Simulation summary

At the RPBE//r2SCAN+rVV10 level, the etch reaction AlF3(s) + 3 Hhfac(g) → Al(hfac)3(g) + 3 HF(g) of bulk AlF3 crystal (space group R-3c) (remark: only r2SCAN+rVV10 has a lab check's verdict) shows an overall reaction energy, normalised to the number of atoms removed of 1.35 eV. According to HSE06-D3(BJ)//r2SCAN+rVV10, the etch reaction HfF4(s) + pyridine(g) → HfF4(py)(g) (py = pyridine) of bulk HfF4 crystal (space group C2/c) (remark: only r2SCAN+rVV10 has a lab check's verdict) has an overall reaction energy, normalised to the number of atoms removed of 1.26 eV. According to rev-vdW-DF2//r2SCAN+rVV10, the reaction Al* + 3 F* + Hhfac(g) → Al vacancy + AlF2(hfac)(g) + HF(g) at a top Al atom (originally bonded to 3 O and 3 F) on fluorinated α-Al2O3 (0001) surface with an F coverage of 15.3 nm⁻² (1.37 nm² cell) (remark: r2SCAN+rVV10 missed its lab check on which materials etch) has an overall reaction energy, normalised to the number of atoms removed of 3.20 eV. At the r2SCAN+rVV10 level, the reaction Zr* + 4 F* + 3 HCOOH(g) → Zr vacancy + ZrF(HCOO)3(g) + 3 HF(g) at a top Zr atom (originally bonded to 6 F) on β-ZrF4(100) slab (1.54 nm² cell) (remark: this method missed its lab check on which materials etch) shows an overall reaction energy, normalised to the number of atoms removed of 3.94 eV.